Simulation summary

compound & system & functional & defect formation energy at mid-gap [eV] \\
\hline
β-gallium selenide & substitutional Cl on the Se site (Cl_Se), in the growth regime where the defect forms most readily & r2SCAN+rVV10 with HSE06 band edges & 1.21 \\